Co2NiSi6 (C2/m), Zn substituting for Ni, 1 in 4 | optB88-vdW | density of states within about 0.4 eV of the Fermi energy 0.217 states/eV per atom
ZrCdCSe(11-20) slab (P3m1, trigonal), t_film = 4.0 Å | r2SCAN (remark: doubtful: it includes the strain energy of another functional's geometry) | specific surface energy 0.6 J/m^2
Ag4NaKS3 (Cm, monoclinic) | PBEsol | mixing enthalpy with respect to C2/m K2Ag4S3 and C2/m Na2Ag4S3 8.87 meV per atom
YInSc2Al2N6 (C2) | rev-vdW-DF2 (remark: doubtful: it includes the strain energy of another functional's geometry) | formation enthalpy -1.3 eV/atom
galena (PbS) (Fm-3m), (001) surface, 14.8 Å film | HSE06 | computed E_gap 1.2 eV [experimental value: bulk PbS (Fm-3m): band gap = 0.41 eV (direct)]
P-WCu2S4, two-dimensional (2D) nanosheet, 4 monolayers | r2SCAN+D3(BJ) | E_vac − E_VBM 5.9 eV
HfSSe (P3m1, trigonal), two-dimensional (2D) nanosheet, 2 monolayers | PBE | E_vac − E_VBM 5.7 eV
ordered Fe2As0.5P0.5 (P4mm, tetragonal) | MACE-MPA-0 (machine-learned potential) (remark: not the ground state) | G_H 30.92 GPa | Young's modulus E in the Hill approximation 85.61 GPa | C11 142.6 GPa | C12 94.88 GPa | C13 109.2 GPa | C33 245.5 GPa